{"compound": "Ta3Te2Se4", "space_group": "No. 187", "method": "r²SCAN+rVV10", "principal component of the electric field gradient at the tellurium site [×10²¹ V/m²]": -11.3, "EFG asymmetry parameter η at the Te site": 0.00}
{"compound": "ThV2O9Se", "space_group": "No. 57", "method": "r²SCAN", "principal component of the electric field gradient at the thorium site [×10²¹ V/m²]": -6.05, "EFG asymmetry parameter η at the Th site": 0.28, "abs(CQ) for Th [MHz]": 455, "maximum thorium nuclear quadrupole resonance (NQR) frequency [MHz]": 135, "principal component of the electric field gradient at the selenium site [×10²¹ V/m²]": -34.8, "EFG asymmetry parameter η at the Se site": 0.14}
{"compound": "TeO2", "space_group": "No. 15", "method": "r²SCAN+rVV10", "principal component of the electric field gradient at the tellurium site [×10²¹ V/m²]": -50.3, "EFG asymmetry parameter η at the Te site": 0.40, "principal component of the electric field gradient at the oxygen site [×10²¹ V/m²]": 10.5, "EFG asymmetry parameter η at the O site": 0.74, "abs(CQ) for O [MHz]": 6.50, "maximum oxygen nuclear quadrupole resonance (NQR) frequency [MHz]": 1.80}
{"compound": "Rh6Y5Ca", "space_group": "No. 71", "method": "r²SCAN", "principal component of the electric field gradient at the calcium site [×10²¹ V/m²]": -0.15, "EFG asymmetry parameter η at the Ca site": 0.25, "abs(CQ) for Ca [MHz]": 0.152, "maximum calcium nuclear quadrupole resonance (NQR) frequency [MHz]": 0.032}
{"compound": "MgAgLaTe3", "space_group": "No. 11", "method": "r²SCAN+rVV10", "principal component of the electric field gradient at the magnesium site [×10²¹ V/m²]": -0.35, "EFG asymmetry parameter η at the Mg site": 0.52, "abs(CQ) for Mg [MHz]": 1.69, "maximum magnesium nuclear quadrupole resonance (NQR) frequency [MHz]": 0.484}
{"compound": "AlAu4La", "space_group": "No. 65", "method": "r²SCAN", "principal component of the electric field gradient at the lanthanum site [×10²¹ V/m²]": 11.5, "EFG asymmetry parameter η at the La site": 0.13, "abs(CQ) for La [MHz]": 57.5, "maximum lanthanum nuclear quadrupole resonance (NQR) frequency [MHz]": 12.3, "principal component of the electric field gradient at the aluminum site [×10²¹ V/m²]": 0.57, "EFG asymmetry parameter η at the Al site": 0.93}
{"compound": "Pd20Y3P6", "space_group": "No. 225", "method": "r²SCAN", "principal component of the electric field gradient at the phosphorus site [×10²¹ V/m²]": 0.54, "EFG asymmetry parameter η at the P site": 0.00}
{"compound": "SbSAt", "space_group": "No. 62", "method": "r²SCAN+rVV10", "principal component of the electric field gradient at the antimony site [×10²¹ V/m²]": -18.2, "EFG asymmetry parameter η at the Sb site": 0.03, "abs(CQ) for Sb [MHz]": 238, "maximum antimony nuclear quadrupole resonance (NQR) frequency [MHz]": 71.5, "principal component of the electric field gradient at the sulfur site [×10²¹ V/m²]": -7.05, "EFG asymmetry parameter η at the S site": 0.95}
{"compound": "Sr2YTcO6", "space_group": "P21/c", "method": "r²SCAN", "principal component of the electric field gradient at the technetium site [×10²¹ V/m²]": -10.2, "EFG asymmetry parameter η at the Tc site": 0.12, "abs(CQ) for Tc [MHz]": 31.9, "maximum technetium nuclear quadrupole resonance (NQR) frequency [MHz]": 5.30}
{"compound": "Hf4ZnSnC2", "space_group": "P-6m2", "method": "r²SCAN", "principal component of the electric field gradient at the carbon site [×10²¹ V/m²]": 0.18, "EFG asymmetry parameter η at the C site": 0.00}
{"compound": "Zn2RhSr8", "space_group": "No. 12", "method": "r²SCAN+rVV10", "principal component of the electric field gradient at the rhodium site [×10²¹ V/m²]": -2.19, "EFG asymmetry parameter η at the Rh site": 0.03, "principal component of the electric field gradient at the zinc site [×10²¹ V/m²]": -4.08, "EFG asymmetry parameter η at the Zn site": 0.64, "abs(CQ) for Zn [MHz]": 12.0, "maximum zinc nuclear quadrupole resonance (NQR) frequency [MHz]": 3.38}
{"compound": "RuCaF6", "space_group": "No. 12", "method": "r²SCAN+rVV10", "principal component of the electric field gradient at the calcium site [×10²¹ V/m²]": -3.23, "EFG asymmetry parameter η at the Ca site": 0.95, "abs(CQ) for Ca [MHz]": 3.19, "maximum calcium nuclear quadrupole resonance (NQR) frequency [MHz]": 0.616, "principal component of the electric field gradient at the ruthenium site [×10²¹ V/m²]": 21.7, "EFG asymmetry parameter η at the Ru site": 0.09}